According to DFT-HSE06, Ba2Mg4NiPt (Pm, No. 6) (remark: doubtful: it includes the strain energy of another functional's geometry) has a ΔEf of -0.35 eV/atom.
At the rev-vdW-DF2 level, AlGaS3 (R3m) shows a ΔEf of -0.92 eV/atom.
According to DFT-r2SCAN, Sr2AlTaO6 (P4/mmm, No. 123) (initial space group P4/mmm, form 1) has a ΔEf of -3.36 eV/atom.
At the SCAN+rVV10 level, SrNiCl6 (R-3, No. 148) shows a ΔEf of -1.41 eV/atom.
At the DFT-r2SCAN level, Cu2InBS4 (I-4, No. 82) shows a ΔEf of -0.53 eV/atom.
According to SevenNet-l3i5+D3(BJ) (machine-learned potential), Ca6SO2Br6 (P-31m, No. 162) has a ΔEf of -2.39 eV/atom.
At the DFT-PBEsol level, Ti3SbO2 (P-3m1, No. 164) shows a ΔEf of -1.71 eV/atom.
According to rSCAN, BaBiLiSSe2 (Cmcm, No. 63) (remark: doubtful: it includes the strain energy of another functional's geometry) has a ΔEf of -1.37 eV/atom.
At the SOGGA level, LaScPtNiZn4 (Amm2, No. 38) (remark: doubtful: it includes the strain energy of another functional's geometry) shows a ΔEf of -0.45 eV/atom.
At the MS2 level, GaIn3N3As (P3m1, No. 156) (remark: doubtful: it includes the strain energy of another functional's geometry) shows a ΔEf of 0.09 eV/atom.
According to rSCAN, Mg4ScSe5 (I4/mmm) (remark: doubtful: it includes the strain energy of another functional's geometry) has a ΔEf of -1.50 eV/atom.
At the MACE-MPA-0 (machine-learned potential) level, ordered Mg0.2Cd0.4Zn0.4O (C222, No. 21) shows a ΔEf of -1.62 eV/atom.
At the rVV10 level, Ti2TaS6 (C2/m, No. 12) shows a ΔEf of -1.36 eV/atom.
At the DFT-PBEsol level, Pb3Cd2S2Te3 (Cm) shows a ΔEf of -0.37 eV/atom.
According to SOGGA, La4PdAuSn8 (Cm) (remark: doubtful: it includes the strain energy of another functional's geometry) has a ΔEf of -0.77 eV/atom.
At the DFT-HSE06 level, CrPt9Cu2 (P4/mmm, No. 123) (remark: doubtful: it includes the strain energy of another functional's geometry) shows a ΔEf of -0.23 eV/atom.